Formula & Symmetry & Case & experiment & Theory & Result \\
\hline
Mg3Te2Se & Cc & - & - & strained cells' stresses (r²SCAN+rVV10) & longitudinal elastic stiffness given to AMSET 61 GPa \\
zirconium(IV) fluoride (ZrF$_{4}$) & P4$_{2}$/m & - & ZrF4 (C2/c): cohesive energy = 5.85 eV per atom (heats of formation); ZrF4 (monoclinic, C2/c): density = 4.6 g/cm³ (single crystal) & DFT (r2SCAN) & calculated density 4.58 g/cm^3; ΔE vs. competing phases -1165 meV atom⁻¹; atomization energy per atom 5.89 eV atom⁻¹ \\
BaSnSi3O9 & P-6c2 & - & - & DFT (r2SCAN) & highest directional κ$_{L}$ at room temperature (r2SCAN) 4.48 W/mK \\
Zn(OH)Cl & P6$_{3}$mc & (10$\bar{1}$1) surface & - & r²SCAN+rVV10 & specific surface energy 0.41 J/m² \\
Cu2SnTe3 & Imm2 & - & - & r²SCAN, intrinsic part, bands filled at 300 K & collinear spin Hall conductivity from r2SCAN with spins parallel to the spin current 84 ħ/e S/cm; σ$_{SH}$ (r2SCAN) 71 ħ/e S/cm \\
Mg2CdSe3 & Cmc21 & (010) surface & - & DFT (r2SCAN) & specific surface energy 0.44 J/m² \\
Sb2TeBr & R-3m & - & - & r²SCAN+rVV10 & ΔE$_{f}$ -0.27 eV atom⁻¹ \\
Mg2GaPN4 & Pmn21 & - & - & DFT (r2SCAN) & K$_{0}$ 171 GPa \\
RbLiZnS$_{2}$ & I$\bar{4}$m2 & - & - & r²SCAN+rVV10 & lattice thermal conductivity along the most conductive direction at room temperature (BTE, r2SCAN) 4.11 W/mK; fraction of lattice thermal conductivity κ$_{L}$ retained in 50 nm grains at room temperature in r2SCAN with van der Waals interactions 60.8 % \\
CuNi3O6 & P-1 & (-121) surface & - & DFT (r2SCAN) & work function φ 5.83 eV \\
trivanadium heptaoxide (V$_{3}$O$_{7}$) & I4/mmm & - & - & DFT (r2SCAN) & K$_{0}$ 172 GPa \\
calcium selenate (CaSeO$_{4}$) & I4$_{1}$/a & - & - & hybrid DFT (HSE06) & HSE06 lattice thermal conductivity in the a direction at room temperature from the phonon BTE 3.64 W/mK; bb component of the lattice thermal conductivity tensor at room temperature (BTE with HSE06 force constants) 3.64 W/mK; lattice thermal conductivity along the c axis at room temperature (BTE, HSE06) 2.50 W/mK; κ-weighted median phonon MFP (HSE06, BTE, 300 K) 8.6 nm; κ$_{L}$,avg (300 K, isotopically pure, BTE, HSE06) 3.30 W/mK; Γ$_{4ph}$/Γ$_{total}$ of heat-carrying modes (300 K, BTE, HSE06) 6.7 % \\